Calculated properties

Br-doped In2O3 (Ia-3, 9.5×10²⁰ cm⁻³, 2.08% of O sites substituted), periodic array of neutral dopants, at the undoped r2SCAN lattice, no spin-orbit coupling / HSE06 on r2SCAN geometries (remark: not checked against measurements) / theoretical mean energy of the impurity band in the gap (above the valence band edge): 0.13 eV / theoretical bottom of the impurity band in the gap (above the valence band edge): 0.09 eV / theoretical top of the impurity band in the gap (above the valence band edge): 0.14 eV / filling of the impurity band in the gap: 100 % / share on Br of the impurity band in the gap: 13 % / share on Br's neighbors of the impurity band in the gap: 2 %
elementary step Ta(CH3)2* → Ta(CH2)(CH3)* + H* on the N-terminated (10-11) surface of ε-phase TaN / r2SCAN+rVV10//rev-vdW-DF2 (remark: this method puts whole depositions too far uphill) / reaction energy (each species adsorbed separately): -0.71 eV
gas-phase ion-pair formation e⁻ + Si(NMe2)(OMe)3 → Si(OMe)3⁻ + NMe2⁺ (rearranged) + e⁻ / B2GP-PLYP-D3(BJ)//ωB97X-D3(BJ) (remark: not checked against measurements) / thermochemical threshold energy at 0 K: 8.79 eV
NiCp2 adsorbed on Al-terminated Ni2Al3(10-11) / detailed balance with unit sticking on rev-vdW-DF2 (remark: this method missed its lab check on binding energies) / log10 of the desorption rate constant in s⁻¹ (200 °C): -1.6 / log10 of the desorption rate constant in s⁻¹ (300 °C): 1.8 / log10 of the desorption rate constant in s⁻¹ (400 °C): 4.2
cubic ordered In0.25Al0.75P [No. 215], Ir_In, an ordered alloy / HSE06 hybrid DFT / distance from the Ir atom to its nearest neighbour, P (charge +2): 2.27 Å / displacement of the Ir atom from the lattice site (charge +2): 0.02 Å / distance from the Ir atom to its nearest neighbour, P (charge +1): 2.29 Å / displacement of the Ir atom from the lattice site (charge +1): 0.07 Å / distance from the Ir atom to its nearest neighbour, P (charge 0): 2.32 Å / displacement of the Ir atom from the lattice site (charge 0): 0.01 Å
ZrCl4 on the bare Ge(111) (2×2) adatom–rest-atom surface, coverage 0.60 per nm², intact / r2SCAN+rVV10 (remark: this method missed its lab check) / adsorption energy (negative if bound): -1.02 eV
diffusion of the pair of substitutional S and a vacancy on Al sites along the Σ3 (112)[1-10] symmetric tilt grain boundary in CsCl-type NiAl / RPBE (remark: not checked against measurements; may depend on the cell's width; the defect's lowest form includes an antisite, and might come apart) / segregation energy from the same defect in bulk NiAl (negative if bound): -0.59 eV
Hf-doped Σ3 (112)[1-10] symmetric tilt grain boundary of fcc Rh, one solute atom per 0.71 nm² / DFT (PBEsol) (remark: only its sign in r2SCAN was checked against measurements) / Rice-Wang change in the work of separation per solute atom (negative if embrittling) (solute left where the cleavage finds it): 0.00 eV
amorphous phase of In-Ga-Zn-O with 1:3:2 cation stoichiometry, O atom (neighbours Ga at 2.01 Å (which has 5 O), Zn at 2.04 Å (4 O), In at 2.20 Å (4 O), In at 2.20 Å (5 O); 3.93 Å from the defect) at an O vacancy holding one H (charge 0; as H on metal; the missing O was bonded to 1 In and 2 Ga; nearest metals Ga at 1.8 Å, Ga at 2.0 Å, In at 2.4 Å, Zn at 3.3 Å and In at 3.6 Å) / HSE06 on r2SCAN geometries (remark: not checked against measurements; a learned potential made the glass; this form is never the stable one in HSE06) / isotropic ¹⁷O hyperfine coupling: -127 MHz / principal ¹⁷O hyperfine value (smallest in size): -107 MHz / principal ¹⁷O hyperfine value (middle in size): -107 MHz / principal ¹⁷O hyperfine value (largest in size): -168 MHz
amorphous oxide of Ga and Zn in the atomic ratio 5:1, Ga atom (with a share of the trapped electrons; neighbours O at 1.87, 1.94, 1.95 and 2.03 Å; nearest metal Ga at 2.47 Å; 4.9 Å from the defect) at interstitial H (charge -1; as a hydroxyl; nearest metals Ga at 2.3 Å, Zn at 2.4 Å, Ga at 2.6 Å, Ga at 3.1 Å and Zn at 3.2 Å) / LAK ΔSCF on r2SCAN geometries (remark: not checked against measurements; a learned potential made the glass; metals trap two of the electrons; without the cell's charged background, about 0.2 eV higher per unit of positive charge) / core-level Ga 2p binding-energy shift (relative to its element's mean in the defect-free film): -0.98 eV
beta-Ga2O3 [C2/m], Ir on Ga's site, on the Ga site with 6 O neighbours at a mean 2.00 Å, net spin 1 μB at charge +1 and 0 μB at charge 0 / r2SCAN meta-GGA (remark: the host also self-traps holes; such barriers missed their lab check, and real ones can be far lower) / classical capture barrier from the configuration-coordinate curves (hole capture at charge 0): 0.31 eV / Marcus capture barrier (hole capture at charge 0): 0.30 eV
MFM capacitor at V = 0 (film: Pca21 HfO2 (111), both electrodes: Ru (0001)), 6 cation planes thick, hcp Ru strained to fit the film, abrupt single-domain model, polarization counted from cubic fluorite, with 1/2 O removed for each outermost cation at its top interface, at the top electrode / TASK on r2SCAN+rVV10 geometries (remark: the same calculation in r2SCAN+rVV10 missed its lab check; includes any change in the interface's bonding) / change in the electron barrier on polarization switching (pointing away from the electrode minus toward it): 0.10 eV
SnF4(001), reaction Sn* + 4 F* + 4 CH3COOH(g) → Sn vacancy + Sn(CH3COO)4(g) + 4 HF(g) at a top Sn atom (originally bonded to 6 F), 1.65 nm² cell / ωB97M-V//r2SCAN+rVV10 (remark: r2SCAN+rVV10 missed its lab check on which materials etch) / overall reaction energy per atom removed: 3.70 eV
gallium nitride (GaN), Sn_Ga-Vac_N associate, charge +1, spin 1/2, about C1 symmetry, nucleus: Ga with 3 N at 1.90 to 1.93 Å, 3.24 Å from the atom with the most spin / PBEsol on HSE06 geometries / quadrupole coupling eQVzz/h of ⁶⁹Ga: 57.4 MHz / net spin on the atom (in its Voronoi cell): 0.122 electrons
amorphous InGaZnO4, Ga atom (bonded to 4 O; 3.54 Å from the defect) at interstitial H (charge +1; as a hydroxyl; nearest metals Ga at 2.3 Å, In at 2.5 Å, Zn at 2.5 Å, In at 2.8 Å and In at 3.4 Å) / r2SCAN meta-GGA (remark: not checked against measurements; a learned potential made the glass; includes a lasting rearrangement of the glass; without the cell's charged background, about 0.2 eV higher per unit of positive charge; with the core hole its sign may differ) / initial-state Ga 1s binding-energy shift (relative to its element's mean in the defect-free film): -0.03 eV / initial-state Ga 1s binding-energy shift (relative to the same atom without the defect): -0.11 eV
amorphous phase of In-Ga-Zn-O with 1:1:2 cation stoichiometry, O atom (bonded to 2 In and 2 Zn; 3.68 Å from the defect) at interstitial H (charge -1; as a hydroxyl; nearest metals Zn at 2.2 Å, In at 2.4 Å, Zn at 2.4 Å, Zn at 2.7 Å and Zn at 3.0 Å) / r2SCAN meta-GGA (remark: not checked against measurements; a learned potential made the glass; it may ionize in a larger cell; metals trap two of the electrons, and in HSE06 such forms are almost never as stable as charge +1; without the cell's charged background, about 0.2 eV higher per unit of positive charge; with the core hole its sign may differ) / initial-state O 1s binding-energy shift (relative to its element's mean in the defect-free film): 0.10 eV / initial-state O 1s binding-energy shift (relative to the same atom without the defect): -0.21 eV
m-zirconia, Ti_Zr-Vac_O associate, charge 0, spin 1, on the O site with 3 Zr at a mean 2.09 Å, about C1 symmetry, nucleus: O with 3 Zr at 2.06 to 2.12 Å, 3.67 Å from the atom with the most spin / r2SCAN on HSE06 geometries (remark: in a test radical the isotropic part was over 25% off the all-electron value) / isotropic ¹⁷O hyperfine coupling a: -3.55 MHz / axial ¹⁷O hyperfine coupling b (A∥ = a + 2b): -1.28 MHz
Si(100)-(2×1) with one OH and one H coadsorbed on each dimer in a non-alternating arrangement along the row, C atom (in C2H2; bonded to H and C, and to Si of the surface; one of 2 alike) of reacted C2H2 (inserted into a surface Si-Si bond), coverage 0.85 per nm² / r2SCAN on r2SCAN+rVV10 geometries (remark: the surface is metastable, as it has a lower form; other products may be lower; less sure, as electrons probably drifted into a level that the hole pulls down) / Bader charge of C (with the core hole, counting its charge): -1.47 e / adsorbate's gain of Bader electrons with the core hole (which overstates the charge transfer): 0.53
anatase TiO2(001) hydroxylated to 4.7 terminal OH groups/nm², surface O atom (bonded to 2 Ti, and to Si of the adsorbate; 0.9 Å below the adsorbate-free surface's top heavy atom) beside intact adsorbed SiH2Cl2, coverage 0.78 per nm² / r2SCAN on r2SCAN+rVV10 geometries (remark: the real surface's full reconstruction is left out; partly dissociated, with a bond stretched by over 18%) / Bader charge of O (ground state): -1.43 e / Bader charge of O (with the core hole, counting its charge): -0.87 e
reaction [TaF(OH)5]⁻ + HF ⇌ [TaOF2(OH)2(H2O)]⁻ + H2O in aqueous solution / PBE0-D3(BJ)/SMD//B3LYP-D4 with no outer waters (remark: not checked against measurements, and ωB97M-V/SMD's mean absolute error on binding constants is 9.3 log units) / log10 of the equilibrium constant at 25 °C: 10.6
reaction Zr(CH3O)(MeCp)2(CH3)(g) + 2 [Al(N(CH3)2)3]2(g) → ZrAl3(s) + Al(MeCp)(g) + 7/6 cyclo[C(CH2)CHCHCHCH](g) + 12 CH3NCH2(g) + CO(g) + 9 H2(g) / rev-vdW-DF2 (remark: this method missed its lab check, putting depositions too far uphill) / electronic reaction energy: 27.14 eV / reaction free energy with each gas at 1 bar (200 °C): 8.77 eV / reaction free energy with each gas at 1 bar (300 °C): 5.57 eV / reaction free energy with each gas at 1 bar (400 °C): 2.36 eV
amorphous oxide of In and Ga in the atomic ratio 1:1, 17 O atoms (those within 4 Å of the defect) at an O vacancy with one H 2.6 Å away (charge -1; as H on metal; the missing O was bonded to 2 In and 1 Ga; the metals nearest to the vacant site are Ga at 1.6 Å, In at 1.9 Å, In at 2.0 Å, Ga at 3.6 Å and In at 3.7 Å) / r2SCAN meta-GGA (remark: not checked against measurements; a learned potential made the glass; metals trap two of the electrons, and in HSE06 such forms are almost never as stable as charge +1; without the cell's charged background, about 0.2 eV higher per unit of positive charge) / mean initial-state O 1s binding-energy shift (relative to the same atoms without the defect): -0.12 eV
bixbyite yttrium oxide, H_i-H_i associate, charge -1, spin 1/2, about C3 symmetry, nucleus: Y with 6 O at 2.29 Å and 1 H at 2.49 Å, 2.49 Å from the atom with the most spin / DD-PBE0 on HSE06 geometries (remark: this charge is never the stable one; the isotropic part lacks core polarization) / isotropic ⁸⁹Y hyperfine coupling a: 6.79 MHz / axial ⁸⁹Y hyperfine coupling b (A∥ = a + 2b): -0.50 MHz
Si adatom on (110)-oriented C11b MoSi2 with a mixed Mo/Si top layer, ideal cut / DFT (PBEsol) (remark: the same calculation in r2SCAN missed its lab check on pure metals' adatoms; this ideal face wouldn't be stable in equilibrium) / migration barrier (along [-110]): 0.65 eV / migration barrier (across [-110]): 0.65 eV
ordered Hf0.5Zr0.5O2 [No. 7], Mg_Hf-H_i associate, net spin 1 μB at charge 0 and 0 μB at charge -1, in a metastable form at charge -1 / HSE06 hybrid DFT (remark: one charge is never the lowest (negative U); such values missed their lab check) / effective phonon energy (charge 0, along the 0/-1 configuration coordinate): 33 meV / relaxation energy (charge -1, from the geometry of charge 0): 1.45 eV / Huang Rhys factor (charge -1, from the geometry of charge 0): 34 / effective phonon energy (charge -1, along the 0/-1 configuration coordinate): 39 meV / emission width at 0 K (electron capture at charge 0): 0.59 eV
cubic gold (Au) [No. 225], S_Au at the ISF on the (111) plane / r2SCAN (VASP) / Bader charge of S (on the site nearest the fault plane): -0.3 e / shortest S-Au distance (on the site nearest the fault plane): 2.470 Å / displacement of S off its site (on the site nearest the fault plane): 0.81 Å / Bader charge of S (far from the fault): -0.3 e / shortest S-Au distance (far from the fault): 2.510 Å / displacement of S off its site (far from the fault): 0.61 Å
4H-SiC [P63mc], interstitial C next to interstitial O, 4H polytype, charge -2, on the C site with 4 Si at 1.88 to 1.90 Å, atom: C with 1 O at 1.44 Å, 1 C at 1.47 Å and 2 Si at 1.74 to 1.88 Å, part of the defect / r2SCAN ΔSCF (remark: such values missed their lab check) / core-level C 1s binding-energy shift (relative to the mean over C's sites in the perfect crystal): -0.07 eV / initial-state part of the C 1s shift (relative to the mean over C's sites in the perfect crystal): -0.21 eV / final-state (screening) part of the C 1s shift (relative to the mean over C's sites in the perfect crystal): 0.14 eV
4H-SiC (P63mc) doped with manganese to 3.0×10²¹ cm⁻³ (6.25% of the carbon sites), periodic array of neutral dopants, site beside 4 Si (hexagonal), at the undoped r2SCAN lattice, site symmetry m, no spin-orbit coupling / LAK on r2SCAN geometries (remark: not checked against measurements; another form is close in energy, and other methods may prefer it) / theoretical mean energy of the third-lowest minority-spin impurity band in the gap (above the valence band edge): 1.26 eV / theoretical bottom of the third-lowest minority-spin impurity band in the gap (above the valence band edge): 0.95 eV / theoretical top of the third-lowest minority-spin impurity band in the gap (above the valence band edge): 1.53 eV / filling of the third-lowest minority-spin impurity band in the gap: 100 % / share on Mn of the third-lowest minority-spin impurity band in the gap: 63 % / share on Mn's neighbors of the third-lowest minority-spin impurity band in the gap: 17 %
monoclinic hafnium oxide, Ni_i, net spin 0 μB at charge 0 and 1 μB at charge -1 / HISS (remark: a lower electronic state was found; one charge is never the lowest (negative U); such barriers missed their lab check, and real ones can be far lower) / classical capture barrier from the configuration-coordinate curves (electron capture at charge 0): 0.10 eV
iron-doped 2H-MoSe2 (P63/mmc) at a doping level of 6.7×10²⁰ atoms/cm³ (4.17% Mo-site substitution), bulk layered crystal, periodic array of neutral dopants, at the undoped r2SCAN+rVV10 lattice, site symmetry mm2, no spin-orbit coupling / LAK on r2SCAN+rVV10 geometries (remark: not checked against measurements; another form is close in energy, and other methods may prefer it) / energy of the conduction valley at 0.25 of the way from K to H relative to the band edge (undoped host): 0.172 eV / change on doping in the energy of the conduction valley at 0.25 of the way from K to H relative to the band edge: -0.032 eV / depth of the valence valley at K below the valence band edge (undoped host): 0.313 eV / change on doping in the depth of the valence valley at K below the valence band edge: 0.078 eV
I-doped In2O3 (Ia-3, 9.5×10²⁰ cm⁻³, 2.08% of O sites substituted), periodic array of neutral dopants, at the undoped r2SCAN lattice, no spin-orbit coupling / TASK on r2SCAN geometries (remark: not checked against measurements) / dopant scattering potential for electrons (rms matrix element times cell volume, between states 0.62 Å⁻¹ apart and 1.21 eV from the band edge): 39 eV Å³
gaseous CrS, name: chromium monosulfide / binary-encounter-Bethe (BEB) theory on G0W0 levels//ωB97X-D3(BJ) (remark: not checked against measurements; spin-contaminated) / electron-impact ionization rate coefficient (Maxwellian electrons, kT = 2 eV): 8.8e-16 m³/s / electron-impact ionization rate coefficient (Maxwellian electrons, kT = 3 eV): 5e-15 m³/s / electron-impact ionization rate coefficient (Maxwellian electrons, kT = 5 eV): 2.3e-14 m³/s / electron-impact ionization rate coefficient (Maxwellian electrons, kT = 10 eV): 8.9e-14 m³/s